Q: What does ωB97M-V//r²SCAN+rVV10 give for the reaction O-SiH(NMe2)2* + H2O + H2O → O-SiH(NMe2)(OH)* + HNMe2 + H2O (co-reactant's ligand exchange; following O-H* + SiH(NMe2)3 → O-SiH(NMe2)2* + HNMe2; the grafted Si is bonded to one O of the surface) on α-cristobalite SiO₂(101) terminated by 4.9 non-geminal single silanol groups per nm² (surface cell area 1.63 nm²) (remark: not checked against measurements)?
A: The coadsorption energy of the two molecules prior to reaction (negative when bound) is -1.25 eV, the reaction energy from separated reactants to separated products is -0.12 eV, the best-site reaction energy including product desorption, from separated reactants to separated products (best of the sites found) is -0.51 eV, the reaction energy from separated reactants to adsorbed products, before desorption is -1.08 eV and the E_des (both gaseous products together) is 0.96 eV.

Q: What does HSE06-D3(BJ)//r²SCAN+rVV10 give for the etch step (*Si)SiH2Cl + HF(g) + H2O(g) → *SiH + H2O(g) + SiH2ClF(g) (HF breaking the last Si-Si back bond, with H2O as the proton's relay) on hydrogen-terminated silicon (111) with one Si-H bond per top-layer atom (1.15 nm² supercell) (remark: not checked against measurements)?
A: The coadsorption energy E_coads of both reactant molecules (negative = bound) is -0.70 eV, the reaction energy from separated reactants to separated products is -0.77 eV, the reaction energy from separated reactants to adsorbed products is -1.27 eV and the E_des (both gaseous products together) is 0.50 eV.